Ga_Zr–V_O in m-zirconium dioxide (charge -2, spin 1/2, on the O site with 3 Zr at a mean 2.09 Å, about C1 symmetry, nucleus: O with 4 Zr at 2.14 to 2.28 Å, 2.21 Å from the atom with the most spin) was studied in HSE06, where its smallest-magnitude principal value of the ¹⁷O hyperfine tensor equals 4.72 MHz, its principal component of A(¹⁷O) with the second-largest magnitude equals 6.97 MHz, its largest-magnitude principal value of the ¹⁷O hyperfine tensor equals -12.0 MHz and its core-polarization contribution to the ¹⁷O isotropic hyperfine coupling constant equals 3.07 MHz.
the reaction SiH2Cl2* → SiH2Cl* + Cl* on Si-terminated NiSi2(111) precovered with 15.6 Si per nm² (1.15 nm² cell) was studied in harmonic transition-state theory on RPBE//rev-vdW-DF2 (remark: the reactant is unbound in this method, so this means little), where its base-10 logarithm of the forward reaction rate constant in s⁻¹ at 200 °C equals 3.3, its base-10 logarithm of the forward reaction rate constant in s⁻¹ at 300 °C equals 4.8 and its base-10 logarithm of the forward reaction rate constant in s⁻¹ at 400 °C equals 5.9.
Within PBEsol, the polar Pca2₁ phase of ZrO2 with 6.25 cat.% Sn ((111)-oriented film at -2% biaxial strain, single Zr30Sn2O64 special quasirandom structure) (remark: not checked against measurements) is found to have a calculated band-gap energy (counting any defect levels) of 3.6 eV.
The reaction Zn* + 2 F* + 2 H2O(g) → Zn vacancy + Zn(OH)2(g) + 2 HF(g) at a top Zn atom (originally bonded to 5 F) on ZnF2 (110) (simulation cell with a 1.65 nm² cross-section parallel to the surface) was studied in r2SCAN+rVV10 (remark: this method missed its lab check on which materials etch), where its overall reaction energy per removed atom equals 4.65 eV.
An O atom (bonded to 3 In, 1 Ga and 1 Zn; to 2 In, 1 Ga and 1 Zn without the defect; 2.77 Å from the defect) at an O vacancy with one H 4.4 Å away (charge -1; as H on metal; the missing O was bonded to 3 In; the metals nearest to the vacant site are In at 1.5 Å, In at 2.2 Å, Ga at 2.5 Å, In at 2.7 Å and In at 3.5 Å) in a-In–Ga–Zn–O with cation ratio In:Ga:Zn = 3:1:2 was studied in r²SCAN (remark: such values missed their lab check; a learned potential made the glass; it may ionize in a larger cell; metals trap two of the electrons, and in HSE06 such forms are almost never as stable as charge +1; includes a lasting rearrangement of the glass), where its ¹⁷O NMR quadrupolar coupling parameter C_Q equals -3.15 MHz and its asymmetry ηQ of the quadrupole coupling tensor equals 0.60.
Within PBEsol + harmonic transition-state theory on rescaled r2SCAN geometries and vibrations, I migration by the interstitial mechanism in Mo (Im-3m) (under 1 bar of I2, as if the solution stayed dilute and no compound formed) (remark: not checked against measurements; the small cell strains the interstitial, raising its energy; the small cell strains the saddle, raising its energy) is found to have a common logarithm of the permeability coefficient in atoms per metre per second at 100 °C of -130.8, a common logarithm of the permeability coefficient in atoms per metre per second at 400 °C of -65.1 and a common logarithm of the permeability coefficient in atoms per metre per second at 800 °C of -34.6.
Within harmonic transition-state theory on rev-vdW-DF2, the reaction Mo(NH3)(PF3)4* → Mo(PF3)4* + NH3* on Mo/N-terminated β-Mo2N(001) (remark: this method missed its lab check on barriers; further bonds break past the saddle) is found to have a base-10 logarithm of the forward reaction rate constant in s⁻¹ at 200 °C of 8.6, a base-10 logarithm of the forward reaction rate constant in s⁻¹ at 300 °C of 9.4 and a base-10 logarithm of the forward reaction rate constant in s⁻¹ at 400 °C of 9.9.
Zr on Y's site in cubic Y2O3 (Ia-3) (on the Y site with 6 O neighbours at a mean 2.28 Å, net spin 1 μB at charge 0 and 0 μB at charge -1, in a metastable form at charge -1) was studied in DD-r2SCAN (remark: a lower electronic state was found; such barriers missed their lab check, and real ones can be far lower), where its classical thermal barrier for electron capture from the 1D configuration-coordinate model, starting charge state 0 equals 0.08 eV and its Marcus barrier for electron capture in charge state 0 equals 0.07 eV.